Calculated properties

monoclinic HfO2 (P21/c), Ti on Hf's site next to Y on Hf's site, in its lowest form at each charge / HSE06 hybrid DFT (remark: the pair may not be bound; the supercell may bias an open shell's anisotropy; not checked against measurements) / (-1/-2) charge transition level above the VBM at -1.5% hydrostatic volume change: 4.133 eV / (-1/-2) charge transition level above the VBM at +1.5% hydrostatic volume change: 3.999 eV / thermodynamic transition level ε(-1/-2) relative to the valence band maximum under -2% biaxial strain in the (001) plane: 4.321 eV / thermodynamic transition level ε(-1/-2) relative to the valence band maximum under +2% biaxial strain in the (001) plane: 3.862 eV / thermodynamic transition level ε(-1/-2) relative to the valence band maximum, uniaxial stress along [100] giving -1% strain: 4.113 eV / thermodynamic transition level ε(-1/-2) relative to the valence band maximum, uniaxial stress along [100] giving +1% strain: 3.998 eV